At the r²SCAN level, SrMgAuGa2 in Imm2 shows a heat of formation of -0.6 eV per atom.
At the r²SCAN level, Sr₂GaGe in P2₁/m, No. 11 shows a heat of formation of -0.6 eV per atom.
At the r²SCAN level, Ba2RhO5 in Pnma shows a heat of formation of -1.9 eV per atom.
At the r²SCAN level, Sc₃Cu₄Ga₄ in Immm, No. 71 shows a heat of formation of -0.5 eV per atom.